DFT results

Crystal	Symmetry	Case	Functional	Remark	Principal value of A(⁶⁹Ga) closest to zero [MHz]	Intermediate-magnitude principal value of the ⁶⁹Ga hyperfine tensor [MHz]	Largest-magnitude principal value of the ⁶⁹Ga hyperfine tensor [MHz]
β-gallium oxide	C2/m	Tc substitutional on Ga, charge +1, spin 3/2, on the Ga site with 6 O at a mean 2.00 Å, about Cs symmetry, nucleus: Ga with 4 O at 1.82 to 1.89 Å, 3.45 Å from the atom with the most spin, mean of 2 alike	HSE06	the isotropic part lacks core polarization	8.65	8.70	11.2